Q: What does r²SCAN give for an O atom (bonded to 3 In and 1 Ga; 2.75 Å from the defect) at an O vacancy holding one H (charge -1; as H on metal; the missing O was bonded to 1 In and 2 Ga; nearest metals In at 1.5 Å, Ga at 2.1 Å, Ga at 2.1 Å, In at 3.2 Å and Ga at 3.4 Å) in In-Ga-O in the amorphous phase (In:Ga at. ratio 2:1) (remark: such values missed their lab check; a learned potential made the glass; the structure isn't a minimum in HSE06; it may ionize in a larger cell; metals trap two of the electrons, and in HSE06 such forms are almost never as stable as charge +1)?
A: The ¹⁷O QCC (C_Q) is 5.01 MHz and the quadrupolar asymmetry is 0.31.

Task: estimate the r2SCAN+rVV10 result for a free-standing (001) slab of monoclinic (P21/c) ZrO2 with 6 cation layers (2×1 cell, bare, doped with 2 Al for Zr and 1 O vacancy per 54 Å² cell, dopants in the middle layers) (remark: not checked against measurements; the doped film is only metastable).
Answer: E_sol (α-Al2O3 and m-ZrO2 references) 1.216 eV per Al and absolute change in vacuum-level offset upon doping 0.01 eV

Q: What does transition-state theory with Eckart tunneling on ωB97M-V//ωB97X-D3(BJ) give for the homogeneous gas reaction in which TaH(CH3O)4 and SiH4 swap ligands to yield TaH2(CH3O)3 and SiH3OCH3 (remark: not checked against measurements)?
A: The log10 of the per-collision reaction probability at 100 °C in the high-pressure limit is -10.1, the log10 of the per-collision reaction probability at 200 °C in the high-pressure limit is -9.0, the log10 of the per-collision reaction probability at 300 °C in the high-pressure limit is -8.3 and the log10 of the per-collision reaction probability at 400 °C in the high-pressure limit is -7.7.

Q: What does HSE give for Co on La's site in hexagonal La2O3 (P-3m1) (net spin 5 μB at charge +3 and 6 μB at charge +2) (remark: the same atoms are lower as another defect; may be a broken-symmetry spin state; the spin is unsure; the host itself traps this carrier about as well)?
A: The E(2+/3+) - E_VBM is 0.49 eV and the E_CBM - E(2+/3+) is 4.75 eV.

Q: What does PBEsol on r2SCAN geometries give for Cd on Nb's site in NbAl3 (I4/mmm) (remark: not checked against measurements)?
A: The dissolution energy of Cd with elemental bulk Cd and Nb as reference states is 3.29 eV.

Task: estimate the RPBE on r2SCAN geometries result for a substitutional cadmium impurity at the silicon site (Cd_Si) in rhodium silicide (#62) (remark: not checked against measurements).
Answer: dissolution energy of Cd with elemental bulk Cd and Si as reference states 2.65 eV

Q: What does RPBE//r2SCAN+rVV10 give for the reaction O-HfCl3* + H2O → O-HfCl2(OH)* + HCl (co-reactant's ligand exchange; following O-H* + HfCl4 → O-HfCl3* + HCl; the grafted Hf is bonded to two O and one OH of the surface) on OH-terminated amorphous Ta2O5 (4.7 OH/nm²) (1.27 nm² cell) (remark: r2SCAN+rVV10 missed its lab check on barriers; a lower path may exist; one patch of a glass that a learned potential made; other bonds change too; the barrier may be largely the molecule's release from another site)?
A: The reaction barrier, largest energy increase from a minimum to a saddle is 0.62 eV and the ETS − E(separated reactants) is 0.25 eV.

Task: estimate the LAK on r2SCAN geometries result for a Ga atom (bonded to 4 O; 3.25 Å from the defect) at interstitial H (charge -1; as H on metal; nearest metals In at 1.8 Å, Ga at 2.9 Å, Ga at 3.0 Å, Ga at 3.2 Å and Ga at 3.3 Å) in amorphous In-Ga oxide (In:Ga = 1:1) (remark: such values missed their lab check; a learned potential made the glass; usually not the lowest form at this charge).
Answer: nuclear quadrupole coupling constant C_Q of ⁷¹Ga 24.0 MHz

Task: estimate the rev-vdW-DF2 result for the band of the bend of OH bonded to Ga and In (mixed with the antisymmetric W-F stretch of F bonded to W; the 4th highest in wavenumber of 4 such; one mode per cell) at the reacting site before the step O-H* + O-WF5* → (O)2WF4* + HF (earlier: WF6 binds at O-H and loses F as HF) on OH-terminated amorphous InGaZnO4 (6.9 OH nm⁻²) (1.2 nm² cell) (remark: not checked against measurements; one small patch, and a learned potential made the glass).
Answer: surface-normal component of the infrared intensity per cell 4.2 km/mol

Task: estimate the ωB97X-D3(BJ) result for gaseous As(NH2)(OtBu)2 (name: aminobis(tert-butoxy)arsine).
Answer: Hirshfeld atomic charge of As 0.39 e, Hirshfeld charge of the amido ligand -0.08 e, least positive Hirshfeld charge on one tert-butoxo ligand -0.16 e and most positive Hirshfeld charge on one tert-butoxo ligand -0.14 e

Task: estimate the HSE result for a hydrogen interstitial paired with a substitutional scandium impurity at the zirconium site (H_i–Sc_Zr) in monoclinic zirconia (#14) (charge +1, spin 1/2, about C1 symmetry, nucleus: Zr with 7 O at 2.02 to 2.29 Å, 2.18 Å from the atom with the most spin) (remark: a lower, rearranged state exists).
Answer: e²qQ/h (⁹¹Zr) 22.7 MHz, η_EFG 0.19, Voronoi spin population of the atom -0.014 electrons, atomic s spin population ρs (PAW sphere) -0.003 electrons, local p-channel spin population (PAW-sphere projection) -0.001 electrons and d-projected spin magnetization within the atom's PAW sphere -0.011 electrons

Task: estimate the r²SCAN result for a substitutional indium impurity at the ruthenium site (In_Ru) in ruthenium monosilicide (#221) (rich limits set by the pure elements or spontaneous vacancies, ignoring other compounds) (remark: not checked against measurements; may not be converged with the cell's size).
Answer: defect formation energy of dissolved In, Ru-rich chemical potentials, bulk In reference 4.59 eV and defect formation energy of dissolved In, Si-rich chemical potentials, bulk In reference 4.32 eV